Calculated properties

[transition-state theory on optB88-vdW//r2SCAN+rVV10] amorphous Al2O3 with 7.2 OH per nm², reaction O-H* + WCl5 → O-WCl4* + HCl at a full inhibitor layer of (dimethylamino)trimethylsilane (bound by SiMe3(NMe2) + H* → SiC3H9* + C2H7N; 2.7 per nm²), less one molecule per cell,, 1.11 nm² cell, gas at 10 Pa (remark: not checked against measurements; an unconfirmed saddle; one patch of a glass that a learned potential made; the slab has a lower form; with estimated vibrations): log₁₀ of the net reaction rate per surface site (s⁻¹) at 250 °C, side reactions ignored = 4.1, log₁₀ of the net reaction rate per surface site (s⁻¹) at 400 °C, side reactions ignored = 4.0, log₁₀ of the net reaction rate per surface site (s⁻¹) at 550 °C, side reactions ignored = 4.0
[transition-state theory on ωB97M-V//r2SCAN+rVV10] OH-terminated amorphous SiO2 (4.1 OH nm⁻²), reaction O-H* + Hf(NMe2)4 → O-Hf(NMe2)3* + HNMe2 (Hf(NMe2)4 = tetrakis(dimethylamido)hafnium) at a full inhibitor layer of acetic acid (bound by AcOH + OH* → C2H3O2* + H2O; 3.4 per nm²), surface cell area 1.45 nm², p = 10 Pa (remark: not checked against measurements; from a constrained structure, not a true saddle; one patch of a glass that a learned potential made; the slab has a lower form; with estimated vibrations): log₁₀ of the net reaction rate per surface site (s⁻¹) at 150 °C, side reactions ignored = -6.2, log₁₀ of the net reaction rate per surface site (s⁻¹) at 250 °C, side reactions ignored = -6.0, log₁₀ of the net reaction rate per surface site (s⁻¹) at 350 °C, side reactions ignored = -5.9
[transition-state theory on rev-vdW-DF2//r2SCAN+rVV10] OH-terminated amorphous HfO2 (6.7 OH nm⁻²), reaction O-H* + HfCl4 → O-HfCl3* + HCl at a full inhibitor layer of butanethiol (bound by BuSH + OH* → C4H9S* + H2O; 3.3 per nm²), surface cell area 1.19 nm², p = 10 Pa (remark: not checked against measurements; from a constrained structure, not a true saddle; one patch of a glass that a learned potential made; with estimated vibrations): log₁₀ of the net reaction rate per surface site (s⁻¹) at 150 °C, side reactions ignored = 4.1, log₁₀ of the net reaction rate per surface site (s⁻¹) at 250 °C, side reactions ignored = 3.8, log₁₀ of the net reaction rate per surface site (s⁻¹) at 350 °C, side reactions ignored = 3.2
[transition-state theory on HSE06-D3(BJ)//r2SCAN+rVV10] non-crystalline Si3N4 with 4.3 surface NH2 and 4.3 surface NH per square nanometer, reaction [C5H7O2]* + TiCl4 → Cl* + [C5H7O2]TiCl3 at a full inhibitor layer of acetylacetone (enol) (bound by Hacac + NH2* → C5H7O2* + NH3; 3.4 per nm²), less one molecule per cell,, surface cell area 1.16 nm², p = 10 Pa (remark: not checked against measurements; its edge-sharing tetrahedra may be unusually reactive; one patch of a glass that a learned potential made; the slab has a lower form; with estimated vibrations): log₁₀ of the net reaction rate per surface site (s⁻¹) at 150 °C, side reactions ignored = -21.6, log₁₀ of the net reaction rate per surface site (s⁻¹) at 250 °C, side reactions ignored = -17.7, log₁₀ of the net reaction rate per surface site (s⁻¹) at 350 °C, side reactions ignored = -15.0
[transition-state theory on r2SCAN+rVV10] clean W(110), reaction Hf(NMe2)4 → C8H23HfN4* + H* (by C-H scission; Hf(NMe2)4 = tetrakis(dimethylamido)hafnium) at a full inhibitor layer of hexamethyldisilazane (bound by SiMe3(NHSiMe3) → Si2C6H18N* + ½ H2; 2.0 per nm²), less one molecule per cell,, surface cell area 1.48 nm², p = 10 Pa (remark: not checked against measurements; assumes that the H is carried off; other bonds change too; with estimated vibrations): log₁₀ of the net reaction rate per surface site (s⁻¹) at 150 °C, side reactions ignored = 4.1, log₁₀ of the net reaction rate per surface site (s⁻¹) at 250 °C, side reactions ignored = 4.1, log₁₀ of the net reaction rate per surface site (s⁻¹) at 350 °C, side reactions ignored = 3.9
[transition-state theory on r2SCAN+rVV10] bare Ru(0001), reaction Ru(EtCp)(NC4H4) → Ru(EtCp)* + NC4H4* (Ru(EtCp)(NC4H4) = (ethylcyclopentadienyl)(pyrrolyl)ruthenium) at a full inhibitor layer of acetylacetone (enol) (bound by Hacac → C5H7O2* + ½ H2; 2.5 per nm²), 1.57 nm² cell, gas at 10 Pa (remark: not checked against measurements; an unconfirmed saddle; the inhibitors move aside, over an unknown barrier; the product can fall back, so it assumes a further step that takes 1 s; the top may be a constrained point on the way into the layer; with estimated vibrations): log₁₀ of the net reaction rate per surface site (s⁻¹) at 150 °C, side reactions ignored = -23.6, log₁₀ of the net reaction rate per surface site (s⁻¹) at 250 °C, side reactions ignored = -21.7, log₁₀ of the net reaction rate per surface site (s⁻¹) at 350 °C, side reactions ignored = -20.3
[transition-state theory on rev-vdW-DF2//r2SCAN+rVV10] p(2×2) asymmetric-dimer structure of clean Ge(100), reaction AsH3 → AsH2* + H*, surface cell area 1.28 nm², p = 10 Pa (remark: this method missed its lab check on sticking probabilities; a by-product's leaving isn't counted; a lower path may exist; the product can fall back, so it assumes a further step that takes 1 s): log₁₀ of the net reaction rate per surface site (s⁻¹) at 150 °C, side reactions ignored = 2.5, log₁₀ of the net reaction rate per surface site (s⁻¹) at 250 °C, side reactions ignored = -0.1, log₁₀ of the net reaction rate per surface site (s⁻¹) at 350 °C, side reactions ignored = -1.9, log₁₀ of the net reaction rate per surface site (s⁻¹) at 450 °C, side reactions ignored = -3.2
[transition-state theory on optB88-vdW//r2SCAN+rVV10] clean Cu(111), reaction tBuCOOH → C5H9O2* + H* (by C-H scission; tBuCOOH = pivalic acid), surface cell area 0.88 nm², p = 10 Pa (remark: r2SCAN+rVV10 missed its lab check on sticking probabilities; assumes that the H is carried off; with estimated vibrations): log₁₀ of the net reaction rate per surface site (s⁻¹) at 150 °C, side reactions ignored = -11.0, log₁₀ of the net reaction rate per surface site (s⁻¹) at 250 °C, side reactions ignored = -8.9, log₁₀ of the net reaction rate per surface site (s⁻¹) at 350 °C, side reactions ignored = -7.4, log₁₀ of the net reaction rate per surface site (s⁻¹) at 450 °C, side reactions ignored = -6.3
[transition-state theory on r2SCAN+rVV10] bare TiN(100), reaction Ru(EtCp)(dmpd) → Ru(dmpd)* + EtCp* (Ru(EtCp)(dmpd) = (2,4-dimethylpentadienyl)(ethylcyclopentadienyl)ruthenium) at a full inhibitor layer of butylphosphonic acid (bound by BuPO3H2 → PC4H10O3* + ½ H2; 5.6 per nm²), less one molecule per cell,, 1.78 nm² cell, gas at 10 Pa (remark: not checked against measurements; a surface atom is drawn up, over an unknown barrier; from a constrained structure, not a true saddle; its electronic state is in doubt; the final products' energy is unknown; the top may be a constrained point on the way into the layer; with estimated vibrations): log₁₀ of the net reaction rate per surface site (s⁻¹) at 150 °C, side reactions ignored = -92.9, log₁₀ of the net reaction rate per surface site (s⁻¹) at 250 °C, side reactions ignored = -75.5, log₁₀ of the net reaction rate per surface site (s⁻¹) at 350 °C, side reactions ignored = -63.6